Simulation summary

1. Ta7Ge (tantalum germanide) (#200): PBEsol (remark: without LO-TO splitting) top optical phonon 231 cm⁻¹
2. IrBiTe (iridium bismuth telluride) (#31): vdW-DF2 (remark: without LO-TO splitting) top optical phonon 156 cm⁻¹
3. Zn2SeO (#115): PBEsol (remark: without LO-TO splitting) top optical phonon 449 cm⁻¹
4. Al4BP5 (R3m): PET-OMAD-S (machine-learned potential) (remark: without LO-TO splitting) top optical phonon 699 cm⁻¹
5. Pd-Ni-Cu-Sn compound PdNiCuSn (#47), +3.6% shear strain between [001] and [010]: HSE06 (remark: without LO-TO splitting) top optical phonon 224 cm⁻¹
6. CH3N3O2Se (#2): rVV10 (remark: without LO-TO splitting) top optical phonon 3096 cm⁻¹
7. C4H10Cl2N6O4Zn (#14): r2SCAN (remark: without LO-TO splitting) top optical phonon 3560 cm⁻¹
8. GaBiSe2 (gallium bismuth selenide) (#166): MACE-MPA-0 (machine-learned potential) (remark: without LO-TO splitting) top optical phonon 136 cm⁻¹
9. Ru6Al5P (Immm): PBEsol (remark: without LO-TO splitting) top optical phonon 372 cm⁻¹
10. RbGaP (rubidium gallium phosphide) (#12): PBEsol (remark: without LO-TO splitting) top optical phonon 285 cm⁻¹
11. CaLiP (calcium lithium phosphide) (#194): LDA (remark: without LO-TO splitting) top optical phonon 483 cm⁻¹
12. EuTaS4 (europium tantalum sulfide) (#15): SevenNet-0 (machine-learned potential) (remark: without LO-TO splitting) top optical phonon 432 cm⁻¹
13. Co-Pt-In compound CoPt6In (#123): PBEsol (remark: not the ground state; without LO-TO splitting) top optical phonon 199 cm⁻¹
14. CaAl2P2 (calcium aluminum phosphide) (#194): PBEsol (remark: without LO-TO splitting) top optical phonon 440 cm⁻¹
15. Sr2UZnO6 (strontium uranium zinc oxide) (#225): PET-OMat-S (machine-learned potential) (remark: without LO-TO splitting) top optical phonon 760 cm⁻¹
16. Cr4AgZnTe8 (F-43m): PBEsol (remark: without LO-TO splitting) top optical phonon 256 cm⁻¹
17. VNi (Amm2): MEAM (force field) (remark: without LO-TO splitting) top optical phonon 376 cm⁻¹
18. ordered Hg0.2Zn0.8S0.6Se0.4 (#119): Stillinger-Weber (force field) (remark: without LO-TO splitting) top optical phonon 456 cm⁻¹
19. Y-V-Ni-Sn compound YVNi2Sn2 (#160): MACE-MPA-0 (machine-learned potential) (remark: without LO-TO splitting) top optical phonon 244 cm⁻¹
20. antiperovskite Lu3AlC (Pm-3m), on the lattice of Lu3TlC: PBEsol (remark: without LO-TO splitting) top optical phonon 372 cm⁻¹
21. Ca2SnTe3 (P-3m1): MACE-MPA-0 (machine-learned potential) (remark: without LO-TO splitting) top optical phonon 201 cm⁻¹
22. Bi2SbSe4 (#74): LDA (remark: without LO-TO splitting) top optical phonon 170 cm⁻¹
23. Cu2CdSe4 (copper cadmium selenide) (#88): SevenNet-l3i5 (machine-learned potential) (remark: doubtful: it relaxed to a cell whose proportions differ from the given one's by over 8%; without LO-TO splitting) top optical phonon 268 cm⁻¹
24. SrMg5Te6 (C2/m): PET-MAD-S 1.6 (machine-learned potential) (remark: without LO-TO splitting) top optical phonon 268 cm⁻¹